compound & space group & theory & theoretical band gap [eV] \\
\hline
IrRhNi₂Al₄ & #166 & DFT-HSE06 & 0.00 \\